DFT results

compound, space group, method, PBEsol+U+V d-orbital weight at the VBM [%], mean linear-response U [eV], mean linear-response V (metal–ligand) [eV]
MnSO₄, "Pmn2₁, No. 31", PBEsol+U+V, 10, 6.70, 1.03
CoTiF6, R-3, PBEsol+U+V, 34, 8.05, 1.27